Calculated properties

With HSE06 on r2SCAN geometries, we obtain for a Ga atom (bonded to 6 O; to 5 O without the defect; 3.58 Å from the defect) at an O vacancy with one H 6.8 Å away (charge +1; as H on metal; the missing O was bonded to 2 In, 1 Ga and 1 Zn; the metals nearest to the vacant site are Zn at 1.9 Å, In at 1.9 Å, Ga at 2.3 Å, In at 2.5 Å and In at 3.4 Å) in amorphous multicomponent oxide with In, Ga and Zn cations in a mole ratio of 3:2:1 (remark: such values missed their lab check; a learned potential made the glass; includes a lasting rearrangement of the glass) a ⁷¹Ga C_Q of -11.1 MHz.

With r2SCAN+rVV10, we obtain for the band of the antisymmetric C-H stretch of CH3 bonded to Al (4 modes per cell) at the reacting site after the step Hf-O-H* + AlMe3 → Hf-O-AlMe2* + CH4 (earlier: HfCl4 binds at O-H and loses Cl as HCl, then H2O replaces the grafted group's Cl with OH, releasing HCl (three times)) on low-cristobalite SiO2(101) (single-silanol coverage: 4.9 nm⁻²) (1.6 nm² cell) (remark: such values missed their lab check in r2SCAN+rVV10; the product may have lower forms) an intensity-weighted harmonic frequency ΣI_iω_i/ΣI_i of 3072 1/cm, an anharmonic wavenumber estimated from a Morse potential of 2943 1/cm and an ω_harm (D in place of H) of 2270 1/cm.

With CCSD(T)//ωB97X-D3(BJ), we obtain for gaseous Ru(OMe)3 (name: trimethoxoruthenium) (remark: not checked against measurements; a ground state's spin is unsure) an electron affinity E(optimized neutral) − E(optimized anion) of 1.30 eV and an anion VDE of 1.85 eV.

With r²SCAN, we obtain for B at a vacancy trap on the V sublattice of V2N (divanadium nitride) (No. 162) (B next to 1 N) (remark: rough, from a coarse k-mesh) a defect relaxation volume of -0.4 Å^3.

Calculations on the product complex of the gas-phase ligand exchange Ru(acac)2(CO)2 + Al(CH3)3 → Ru(acac)(CH3)(CO)2 + Al(acac)(CH3)2 (singlet; acac: acetylacetonate) with r2SCAN-D4//ωB97X-D3(BJ) (remark: not checked against measurements) yield an enthalpy relative to the separated reactants at 298 K of -165.6 kJ/mol.

With transition-state theory on rev-vdW-DF2 on r2SCAN+rVV10 geometries, we obtain for one N2 molecule in GeSe2 (amorphous) (remark: not checked against measurements; a learned potential made the glass; uncertain by an order of magnitude or more; a real film may be far more permeable; in some cells the top is approximate, as no saddle converged) a decadic logarithm of the gas permeability coefficient in mol/(m s Pa), low-concentration limit, 25 °C, median of 5 model cells of -26.9, a decadic logarithm of the gas permeability coefficient in mol/(m s Pa), low-concentration limit, 200 °C, median of 5 model cells of -22.3 and a decadic logarithm of the gas permeability coefficient in mol/(m s Pa), low-concentration limit, 400 °C, median of 5 model cells of -19.9.

With r2SCAN+rVV10, we obtain for the reaction Zr* + 4 F* + SiH4(g) → ZrHF3(g) + SiH3F(g) at the added Zr atom (originally bonded to 6 F) on (100) surface of β-ZrF4 with one ZrF4 unit added (1.54 nm² cell) (remark: this method missed its lab check on which materials etch) an overall reaction energy per atom removed of 3.13 eV.

With r²SCAN, we obtain for a complex of substitutional In on the Zn site and substitutional Al on the Zn site in sphalerite zinc monoselenide (charge 0, Cs symmetry, local vibrational mode: the 3rd highest of 3) a harmonic vibrational wavenumber of 281 1/cm and a harmonic vibrational frequency (64-site supercell, single k-point) of 271 1/cm.